Within rev-vdW-DF2, an ordered monolayer of the phosphonic acid C4H11O3P (R-PO(OH)2 → RPO3* + H2, R = butyl) on pristine (111) facet of Pt (packing density 3.75 molecules/nm², 1 per supercell) (remark: this kind of calculation missed its lab check) is found to have a coating thickness t (highest atom of the surface before coating to highest atom of the monolayer, H ignored) of 6.6 angstrom.

Within transition-state theory on r2SCAN+rVV10, the reaction Sn-O + H2 → Sn-H + H-O of one molecule with one Sn-O bond in amorphous SnO$_{2}$ network (breaking one 1.93 Å bond picked so that both TS and product lie low in energy, where the target Sn has 5 bonds to O and the outgoing O has 2 to Sn meeting at 128°) (remark: not checked against measurements; a learned potential made the glass; the search is unsure in glasses with a metal; reducing the cations instead may be far more favourable; the attacked bond doesn't fully break; no tunnelling or back reaction) is found to have a log₁₀ of the elementary-step rate constant in s⁻¹ once the molecule has reached the bond, at 400 °C of 11.8, a base-10 logarithm of the per-bond reaction rate in s⁻¹ under equilibrium with the gas phase (p = 1 bar, T = 400 °C) of 2.3, a log₁₀ of the elementary-step rate constant in s⁻¹ once the molecule has reached the bond, at 900 °C of 12.2 and a base-10 logarithm of the per-bond reaction rate in s⁻¹ under equilibrium with the gas phase (p = 1 bar, T = 900 °C) of 4.2.

Within r2SCAN+rVV10//rev-vdW-DF2, the reaction Ru(acac)3* → Ru(CH3C(O)CHC(CH2)O)(acac)2* + H* on Ru(0001) precovered with 15.7 Zn per nm² (1.59 nm² cell, acac: acetylacetonate) (remark: the same calculation in rev-vdW-DF2 missed its lab check on clean surfaces' barriers) is found to have an activation energy (E$_{a}$) relative to the adsorbed reactant state of 1.19 eV and a saddle-point energy with respect to the gaseous reactant of 0.45 eV.

Within r2SCAN with semicore states, an O atom (bonded to 2 Ga and 1 Zn at 1.85 to 1.97 Å) in a-Ga-Zn-O (cation ratio Ga:Zn = 2:1) (sample 5, generated by quenching, no defect introduced) (remark: such values missed their lab check; a learned potential made the glass) is found to have a ¹⁷O quadrupolar coupling constant C_Q of 5.25 MHz.